[DFT (PBEsol)] trigonal CoRh in P-3m1: polycrystalline shear wave velocity = 3.545 km s⁻¹, elastic Debye temperature θ_D = 510.6 K
[PET-OMat-S (machine-learned potential)] monoclinic C5Si3TaTi in Cm: polycrystalline shear wave velocity = 3.903 km s⁻¹, elastic Debye temperature θ_D = 571.1 K
[PET-OMAD-S (machine-learned potential)] monoclinic AuBr2ClK3Rb in Pm: polycrystalline shear wave velocity = 1.471 km s⁻¹, elastic Debye temperature θ_D = 148.5 K
[SevenNet-0 (machine-learned potential)] tetragonal Ag2Cu6NiRh3 in I4mm: polycrystalline shear wave velocity = 2.076 km s⁻¹, elastic Debye temperature θ_D = 292.6 K
[MACE-MPA-0 (machine-learned potential)] V2FePt5 in Cmmm: polycrystalline shear wave velocity = 2.739 km s⁻¹, elastic Debye temperature θ_D = 372.4 K
[MACE-MPA-0 (machine-learned potential)] tetragonal Cu4LuO8Y in I-4: polycrystalline shear wave velocity = 2.853 km s⁻¹, elastic Debye temperature θ_D = 429.1 K
[SG4] tetragonal BeGeMgP4Pb in I-4: polycrystalline shear wave velocity = 2.857 km s⁻¹, elastic Debye temperature θ_D = 343.9 K
[PET-OMat-S (machine-learned potential)] Ta4Co3IrGe4 in Pm: polycrystalline shear wave velocity = 2.599 km s⁻¹, elastic Debye temperature θ_D = 354.8 K
[PET-MAD-S 1.6 (machine-learned potential)] monoclinic CdSSeTeZn2 in Cm: polycrystalline shear wave velocity = 2.113 km s⁻¹, elastic Debye temperature θ_D = 239.3 K
[PET-MAD-S 1.6 (machine-learned potential)] Mo4Al3SiGe4 in Imm2: polycrystalline shear wave velocity = 4.181 km s⁻¹, elastic Debye temperature θ_D = 560.7 K
[DFT (PBEsol)] L12 Au3Pt in Pm-3m: polycrystalline shear wave velocity = 1.137 km s⁻¹, elastic Debye temperature θ_D = 151.4 K
[PET-OMat-S (machine-learned potential)] orthorhombic Cr2Ir3Pd2Rh9 in Fmm2: polycrystalline shear wave velocity = 3.173 km s⁻¹, elastic Debye temperature θ_D = 435.9 K
[PET-MAD-S 1.6 (machine-learned potential)] monoclinic ordered Rb0.5Na0.5PbSb0.75As0.25 in Cm: polycrystalline shear wave velocity = 1.447 km s⁻¹, elastic Debye temperature θ_D = 145.9 K
[DFT (PBEsol)] triclinic Hg4Mg2S2SeTe3 in P1: polycrystalline shear wave velocity = 1.463 km s⁻¹, elastic Debye temperature θ_D = 158.8 K
[MACE-MPA-0 (machine-learned potential)] cubic Al4Co5Cu3Mn4 in P-43m: polycrystalline shear wave velocity = 3.133 km s⁻¹, elastic Debye temperature θ_D = 453.4 K
[PET-OMat-S (machine-learned potential)] monoclinic Ag4AuCu2In2 in Cm: polycrystalline shear wave velocity = 1.220 km s⁻¹, elastic Debye temperature θ_D = 158.8 K
[PET-OMat-S+D3(BJ) (machine-learned potential)] monoclinic ordered Mg0.25Hg0.25Zn0.5Te0.25Se0.75 in Cm: polycrystalline shear wave velocity = 1.819 km s⁻¹, elastic Debye temperature θ_D = 204.1 K
[MACE-MPA-0 (machine-learned potential)] Sc3Cu3Se4S2 in Cm: polycrystalline shear wave velocity = 2.485 km s⁻¹, elastic Debye temperature θ_D = 303.3 K
[PET-OMat-S (machine-learned potential)] monoclinic AgAuTa16 in C2/m: polycrystalline shear wave velocity = 1.832 km s⁻¹, elastic Debye temperature θ_D = 233.7 K
[PET-OMat-S (machine-learned potential)] monoclinic SSbSeSnY4 in P2/m: polycrystalline shear wave velocity = 2.497 km s⁻¹, elastic Debye temperature θ_D = 277.9 K
[SevenNet-l3i5 (machine-learned potential)] monoclinic C2CoCr4Ir3 in Cm: polycrystalline shear wave velocity = 2.936 km s⁻¹, elastic Debye temperature θ_D = 436.9 K
[PET-OMAD-S (machine-learned potential)] monoclinic GeS2Sc5Se3 in Cm: polycrystalline shear wave velocity = 3.248 km s⁻¹, elastic Debye temperature θ_D = 391.7 K
[PET-OMat-S (machine-learned potential)] tetragonal ordered Hf1.5Ti0.5IrAl8 in I4mm: polycrystalline shear wave velocity = 3.199 km s⁻¹, elastic Debye temperature θ_D = 412.4 K
[PET-OMat-S (machine-learned potential)] Hf4Zr3ScAl12 in P1: polycrystalline shear wave velocity = 3.332 km s⁻¹, elastic Debye temperature θ_D = 415.2 K